Crystal & Space group & Theory & Remark & Compression modulus [GPa] \\
\hline
GaAl3B2N6 & P3m1 & PET-MAD-S 1.6 (machine-learned potential) & - & 232 \\
TiWCoAl3 & Amm2 & SevenNet-0 (machine-learned potential) & doubtful: it relaxed to a cell whose proportions differ from the given one's by over 8% & 162 \\
B2 AuLi & - & BLYP & - & 45 \\
Pb$_{4}$HgS$_{4}$Se & Cm, monoclinic & PET-OMat-S (machine-learned potential) & - & 23 \\